DFT results

Q: What does DFT-PBEsol give for tetragonal Ag1 Ni2 Sb1 [P4/mmm]?
A: The elastic Debye temperature is 260.8 K.

Q: What does hybrid DFT (HSE06) give for monoclinic Be1 P1 Pb1 Sb1 [Cc]?
A: The elastic Debye temperature is 280.5 K.

Task: estimate the DFT-PBEsol result for monoclinic Co1 Ir1 Mo1 [P2_1/m].
Answer: elastic Debye temperature 454.7 K

Task: estimate the DFT-PBEsol result for Zr2NiGeSi [C2/m].
Answer: elastic Debye temperature 438.1 K